Calculated properties

Within LAK on r²SCAN geometries, an In atom (bonded to 5 O and 1 H; to 6 O without the defect; 2.18 Å from the defect) at an O vacancy holding one H (charge +1; as H on metal; the missing O was bonded to 3 In and 1 Ga; nearest metals In at 2.1 Å, In at 2.2 Å, Ga at 2.3 Å, In at 2.3 Å and Ga at 3.3 Å) in InGaZnO₄ (amorphous) (remark: such values missed their lab check, which had only other elements; a learned potential made the glass) is found to have a quadrupole coupling C_Q of ¹¹⁵In of -114 MHz.
Within transition-state theory on r²SCAN+rVV10, the reaction HfCl4 → HfCl3* + Cl* at a full inhibitor layer of ethanethiol (bound by EtSH → C2H5S* + ½ H2; 6.3 per nm²) on bare Ru(0001) (1.57 nm² cell, gas at 10 Pa) (remark: not checked against measurements; a higher saddle may lie on the way; from a constrained structure, not a true saddle; the inhibitors move aside, over an unknown barrier; with estimated vibrations) is found to have a log10 of the net rate per site in s⁻¹, ignoring competing reactions (150 °C) of -32.5, a log10 of the net rate per site in s⁻¹, ignoring competing reactions (250 °C) of -26.4 and a log10 of the net rate per site in s⁻¹, ignoring competing reactions (350 °C) of -22.3.
N at the coincidence interface of Ir(111) with bcc Ta(110) (one solute atom per 0.77 nm², matched at 6:5 surface cells, rotated by 19.5°, Ta strained by 0.8% and -1.3%) was studied in RPBE (remark: the same calculation in r2SCAN missed its lab check; an idealized interface, with no sites tried inside the Ta; the conductor would break within itself first), where its Rice-Wang change in the work of separation per solute atom (negative if embrittling) (solute on the Ta fracture surface) equals -1.13 eV.
Within ωB97M(2)//PBE0-D3(BJ), the gas-phase reaction Si(NMe2)3(OEt) → SiH(NMe2)3 + MeCHO (remark: not checked against measurements) is found to have a reaction enthalpy at 298 K of 180.7 kJ/mol.
An O atom (in C8H8O2Ru; bonded to C; one of 2 alike) of the adsorbed product of the step Ru(chd)(CO)3 → Ru(chd)(CO)2* + CO (chd = 1,3-cyclohexadiene) on (0001)-oriented α-Al₂O₃ with its surface hydroxylated to 15.3 bridging OH per nm² (at a coverage of 0.73/nm²) was studied in HSE06 ΔSCF on r²SCAN+rVV10 geometries (remark: not checked against measurements; the product may have lower forms), where its core-level O 1s binding-energy shift (relative to O bonded to C in gaseous Ru(chd)(CO)3) equals -1.84 eV.
the SiCl₂_ads → SiCl_ads + Cl_ads step on the Ru/Si-terminated surface of CsCl-type RuSi(110) was studied in harmonic transition-state theory on RPBE//rev-vdW-DF2, where its log10 of the forward rate constant in s⁻¹ (200 °C) equals 5.6, its log10 of the forward rate constant in s⁻¹ (300 °C) equals 6.8, its log10 of the forward rate constant in s⁻¹ (400 °C) equals 7.7, its log10 of the backward rate constant in s⁻¹ (300 °C, per site at unit coverages) equals 11.0 and its log10 of the reaction probability per collision from the gas (300 °C) equals 0.0.
the reaction O2* → 2 O* on Ir(111) precovered with 1.9 (MeCp) per nm² (surface cell area 1.61 nm²) was studied in r²SCAN+rVV10//rev-vdW-DF2 (remark: the same calculation in rev-vdW-DF2 missed its lab check on clean surfaces' barriers; the clean surface's cell may differ in width), where its energy of the transition state less that on the clean surface, both relative to the gas equals -0.22 eV.
Si self-diffusion along the Σ5 (210)[001] symmetric tilt grain boundary in diamond-cubic Si (charge 0) was studied in r²SCAN (remark: not checked against measurements; a lower path may exist), where its migration barrier of the Si vacancy (along [001]) equals 1.81 eV, its migration barrier of the Si vacancy (along [1-20]) equals 2.01 eV, its migration barrier of the Si self-interstitial (along [001]) equals 0.71 eV and its migration barrier of the Si self-interstitial (along [1-20]) equals 0.78 eV.
A substitutional Co impurity at the C site in 4H-silicon carbide (4H polytype, Co displaced from the quasi-cubic C site into a vacancy-interstitial-like configuration, q = +1) was studied in GGA-PBEsol (remark: from a small supercell, whose images affect the defect strongly; rough, as a distortion around the defect is nearly unstable), where its stretching force constant between Co and Si (the 2 nearest Si among the neighbors of Co and of its starting site) equals 12.5 eV/Å², its stretching force constant between Co and Si (the 3rd nearest Si among the neighbors of Co and of its starting site) equals 11.7 eV/Å², its stretching force constant between Co and C (the nearest C among the neighbors of Co and of its starting site) equals 4.2 eV/Å², its stretching force constant between Co and C (the 2nd to 3rd nearest C among the neighbors of Co and of its starting site) equals 3.4 eV/Å² and its stretching force constant between Co and Si (the 4th nearest Si among the neighbors of Co and of its starting site) equals -3.1 eV/Å².
gaseous GeFBr⁺ (doublet, cation of: bromofluorogermylene) was studied in ωB97X-D3(BJ), where its harmonic wavenumber (mode 1 of 3 in ascending order) equals 154 cm-1, its harmonic wavenumber (mode 2 of 3 in ascending order) equals 310 cm-1 and its harmonic wavenumber (mode 3 of 3 in ascending order) equals 789 cm-1.
C(ads) on the Nb (110) facet (1.6 C atoms per nm², energetically preferred site) was studied in rev-vdW-DF2, where its height of C above the clean surface's top atoms equals 0.25 Å, its distance from C to the nearest Nb equals 2.05 Å and its Bader charge of C equals -1.56 e.
The reaction HfI3* + Cl* → Hf vacancy + HfClI3(g) at a top Hf atom (originally bonded to 4 O and 3 Cl) on chlorinated m-HfO₂(-111) with 9.2 Cl/nm² (1.31 nm² surface cell) was studied in HSE06-D3(BJ)//r²SCAN+rVV10 (remark: not checked against measurements; includes the strain of a crowded layer; may include a rearrangement of the surface), where its desorption energy of the etch product equals 2.04 eV.
gaseous VCl4 (name: vanadium tetrachloride) was studied in ωB97M-V//ωB97X-D3(BJ) (remark: not checked against measurements; unsure, as CCSD(T) disagrees), where its vertical ionization energy equals 9.72 eV, its adiabatic ionization energy equals 9.51 eV, its adiabatic electron affinity equals 4.28 eV and its anion vertical detachment energy equals 4.71 eV.
Off-center O on the Au site in AlAu (P2₁/m) (2e Au site with nearest neighbour Al at 2.61 Å (β = 92°)) was studied in r²SCAN + defect scattering theory (remark: not checked against measurements), where its residual resistivity in the dilute limit (averaged over directions) equals 18.3 μΩ cm per at.%, its residual resistivity in the dilute limit (along a) equals 25.3 μΩ cm per at.%, its residual resistivity in the dilute limit (along b) equals 17.6 μΩ cm per at.% and its residual resistivity in the dilute limit (along c) equals 11.9 μΩ cm per at.%.
Within GGA-PBEsol, TiO₂ in the rutile structure with Ti partially replaced by Al and Ta (1 and 1, respectively, in 8 formula units) (most stable configuration considered, (110) epilayer with +2% biaxial strain, P1 symmetry, undistorted rutile axes ordered so that a ≤ b) (remark: the same calculation in r2SCAN+rVV10 missed its lab check; for one orientation of the dopants; the cell is polar, so this may be a frozen ferroelectric's response; r2SCAN+rVV10 missed a lab check of how strain shifts anatase's soft mode; undoped rutile TiO2 comes out much too soft) is found to have a soft-mode frequency along a of 42 cm-1, a soft-mode frequency along b of 42 cm-1, a soft-mode frequency along c of 71 cm-1, a soft-mode share of the ionic permittivity along a of 0.10, a soft-mode share of the ionic permittivity along b of 0.48 and a soft-mode share of the ionic permittivity along c of 0.55.
an isolated system of one neutral fluorine atom and one neutral arsenic atom (lowest state found, impact parameter b = 0, vs. E_cm) was studied in scalar-relativistic LDA (remark: not checked against measurements), where its distance of closest approach (at 1000 eV) equals 0.4184 Å and its distance of closest approach (at 3000 eV) equals 0.2732 Å.
Within binary-encounter-Bethe (BEB) theory on Hartree-Fock orbitals with an ωB97M-V threshold, gaseous TiCl3(NSi2H6) (name: trichloro(disilylamido)titanium) (remark: not checked against measurements; Hartree-Fock's electronic state may differ from DFT's) is found to have an electron-impact ionization rate coefficient (Maxwellian electrons, kT = 2 eV) of 2.8e-16 m³/s, an electron-impact ionization rate coefficient (Maxwellian electrons, kT = 3 eV) of 3e-15 m³/s, an electron-impact ionization rate coefficient (Maxwellian electrons, kT = 5 eV) of 2.4e-14 m³/s and an electron-impact ionization rate coefficient (Maxwellian electrons, kT = 10 eV) of 1.4e-13 m³/s.
Within HSE06, a substitutional As impurity at the Cd site in hawleyite (cadmium sulphide) is found to have a transition level above valence band (+3/+1) of 0.39 eV and a transition level below conduction band (+3/+1) of 1.71 eV.
interstitial F in amorphous In-Ga-Zn oxide (In:Ga:Zn = 2:1:1) (at a site where it rests at charge -1 as a fluoride ion, with F bonded to Zn at 2.10 Å, Zn at 2.19 Å, In at 2.26 Å, Fermi level at the conduction band minimum, against ½F2) was studied in r²SCAN (remark: a learned potential made the glass; not checked against measurements; one site in one model), where its formation energy (charge -1) equals -2.90 eV.
Within r²SCAN+rVV10, non-polar orthorhombic Hf₀.₅Zr₀.₅O₂ (space group Pbcn) co-doped with 12.5 cat.% Ga and 12.5 cat.% Nb (no applied stress, one SQS realization with cell contents Hf₁₂Zr₁₂Ga₄Nb₄O₆₄) is found to have an effective coordination number of Nb of 5.5, a mean bond length of Nb of 1.976 Å, an effective coordination number of O of 2.8 and a mean bond length of O of 2.054 Å.
The etch step *Ga + *AsH + HF(g) + HF(g) → *Ga-F + *AsH-H + HF(g) (HF splitting its H-F bond over Ga and AsH, with a second HF as the proton's relay) on GaAs(110), with one OH on each top Ga and one H on each top As (1.35 nm² cell) was studied in ωB97M-V//r²SCAN+rVV10 (remark: not checked against measurements; a better way to the gas may need less; the surface is metastable, as it has a lower form), where its desorption energy of the gaseous product equals 0.47 eV.
amorphous gallium zinc oxide (Ga:Zn = 1:1 in atomic ratio) with interstitial oxygen (at a site where it rests at charge 0 as a peroxide ion, with O bonded to Zn at 2.02 Å, Ga at 2.04 Å, Zn at 2.25 Å, and O bonded to Zn at 1.99 Å, Zn at 2.02 Å) was studied in HSE06 (remark: a learned potential made the glass; not checked against measurements, and a related check on crystals missed; a single hole may be bound too weakly; one site in one model), where its transition level below conduction band (0/-1) equals 1.07 eV, its transition level below conduction band (-1/-2) equals 1.88 eV, its transition level above valence band (0/-1) equals 2.10 eV and its transition level above valence band (-1/-2) equals 1.29 eV.
the N dopant at the O site of amorphous In-Ga-O with cation ratio In:Ga = 1:2 (for E_F at the conduction band minimum and ½N₂ and ½O₂ reservoirs, at the oxygen site formerly bound to gallium at 1.81 and 1.86 Å and indium at 2.06 Å) was studied in HSE06 (remark: a learned potential made the glass; not checked against measurements, and a related check on crystals missed; one site in one model), where its formation energy (charge +1) equals 5.90 eV and its formation energy (charge -1) equals 3.99 eV.
dissociative electron capture by gaseous RuI(CO)₃ to form the RuI(CO)₂⁻ anion and neutral CO was studied in r²SCAN-D4//ωB97X-D3(BJ) (remark: not checked against measurements), where its thermochemical threshold energy at 0 K equals -1.33 eV.
Within r²SCAN on HSE06 geometries, a substitutional Ge impurity at the Zr site in monoclinic zirconium dioxide (P2₁/c) (charge -1, spin 1/2, about C1 symmetry, nucleus: O with 1 Ge at 1.84 Å and 2 Zr at 2.10 to 2.17 Å, 1.84 Å from the atom with the most spin) (remark: this charge is never the stable one; in a test radical the isotropic part was over 25% off the all-electron value) is found to have an isotropic ¹⁷O hyperfine coupling a of -62.5 MHz and an axial ¹⁷O hyperfine coupling b (A∥ = a + 2b) of -12.8 MHz.
Within PBE0-D3(BJ)//ωB97X-D3(BJ), the gas-phase dissociation WCl5(NHMe) → WCl5 + NHMe (remark: not checked against measurements) is found to have a bond dissociation energy at 0 K of 2.19 eV.
Within r²SCAN-D4/SMD//B3LYP-D4, the aqueous-phase reaction of OH⁻ with Si(SiH₃)(OH)₂-SiH₃ (Si cluster model) that breaks the Si-Si bond (explicit solvation by 3 further H2O, 1 mol dm⁻³ etchant, by an associative mechanism) (remark: this method missed its lab check) is found to have a Gibbs energy of the product complex relative to the separated reactants (25 °C) of -120.5 kJ/mol.
Within ωB97X-D3(BJ), gaseous SiMe2(NEtMe)⁻ (singlet, anion of: (ethylmethylamido)dimethylsilicon) is found to have a shortest Si-C distance (center to ligand) of 1.946 Å, a longest Si-C distance (center to ligand) of 1.956 Å, a Si-N distance of 1.825 Å, a C-Si-C angle of 96 degrees, a smallest C-Si-N angle of 100 degrees and a largest C-Si-N angle of 102 degrees.
Within BEEF-vdW on rescaled rev-vdW-DF2 geometries, Ni-doped Pd(100) (one substitutional Ni in the topmost layer) (remark: the same calculation in rev-vdW-DF2 missed its lab check on pure metals; magnetic, but relaxed without spin; reference state: magnetic, but relaxed without spin) is found to have a segregation energy (from the like site 3.9 Å deep, negative if this site is favored) of 0.20 eV.
the reaction MoOF4(g) + 19/9 CH3CH(CH3)OH(g) → Mo(s) + 2 CH3C(CH3)O(g) + 1/3 CO2(g) + 4/9 H2O(g) + 4 HF(g) was studied in r²SCAN+rVV10//rev-vdW-DF2 (remark: this method missed its lab check, putting depositions too far uphill), where its electronic reaction energy equals 3.47 eV, its reaction free energy with each gas at 1 bar (200 °C) equals 0.64 eV, its reaction free energy with each gas at 1 bar (300 °C) equals 0.10 eV and its reaction free energy with each gas at 1 bar (400 °C) equals -0.44 eV.
Within GGA-PBEsol, monoclinic (P21/c) Hf0.5Zr0.5O2 with La on 6.25% of the cation sites and compensating vacancies on 1.56% of the O sites (stress-free, one quasi-random Hf15Zr15La2O63 cell) (remark: not checked against measurements) is found to have a shortest edge of the pseudocubic cell of 5.134 Å, a middle edge of the pseudocubic cell of 5.235 Å and a longest edge of the pseudocubic cell of 5.294 Å.
Within PBEsol on r²SCAN geometries, Fe migration by the vacancy mechanism in TiN (Fm-3m) (on Ti's site, paired with a vacancy of Ti) (remark: not checked against measurements) is found to have a solute-vacancy binding energy (positive if they attract) of 0.00 eV.